Calculated properties

Mo(321) with adsorbed BHF₂
functional: r2SCAN+rVV10//rev-vdW-DF2
remark: the same calculation in rev-vdW-DF2 missed its lab check on binding energies
ΔG of adsorption at 200 °C and a pressure of 10 Pa, harmonic adsorbate model: -0.21 eV
ΔG of adsorption at 300 °C and a pressure of 10 Pa, harmonic adsorbate model: 0.04 eV
ΔG of adsorption at 400 °C and a pressure of 10 Pa, harmonic adsorbate model: 0.28 eV